{"formula": "ZrSnS2Se2", "sg": "P2/m", "case": "+3% biaxial strain in the (100) plane, other dimensions held", "xc": "PBE+D3(BJ)", "remark": "doubtful: the average over energy may be far from the value at the Fermi level itself, and can even change the other way", "density of states within about 0.2 eV of the Fermi energy [states/eV per atom]": 0.215}
{"formula": "Ag5VO4", "sg": "Pmn21", "xc": "PBE+U", "magnetization M [Bohr magnetons per atom]": 0.00}
{"formula": "W2SSeTe2", "sg": "P3m1", "xc": "rev-vdW-DF2", "atomic volume [Å3/atom]": 22.1}
{"formula": "LiNaO2", "sg": "P4/mmm", "xc": "DFT (PBEsol)", "remark": "doubtful: the cell is unstable against strain in DFT", "stiffness matrix element C11 [GPa]": 63.47, "stiffness matrix element C12 [GPa]": 90.89, "stiffness matrix element C13 [GPa]": 22.48, "stiffness matrix element C33 [GPa]": 132.9, "stiffness matrix element C44 [GPa]": -17.70}
{"formula": "TaNbO5", "sg": "Pm", "case": "-2.25% uniaxial strain along [100]", "xc": "DFT (PBE)", "maximum distance from O to its first-shell neighbors [angstrom]": 2.225, "mean lateral strain ε_lat [%]": 0.707}
{"formula": "Mg2Pt", "sg": "P6222", "case": "+1% biaxial strain in the (10-10) plane", "xc": "r2SCAN meta-GGA", "density of states within about 0.4 eV of the Fermi energy [states/eV per atom]": 0.336, "ΔE vs. the undeformed cell [meV atom⁻¹]": 1.836, "average of the two in-plane principal stresses (tension taken as positive) [GPa]": 1.570}
{"formula": "LaBiSc2O6", "sg": "P-3m1", "xc": "MACE-MPA-0 (machine-learned potential)", "atomic volume [Å3/atom]": 15.1}
{"formula": "ordered InP0.4As0.6", "sg": "Imm2", "case": "+2% biaxial strain in the (010) plane", "xc": "GFN1-xTB (tight binding)", "lowest zone-center optical phonon frequency (negative if imaginary) [1/cm]": 24.87}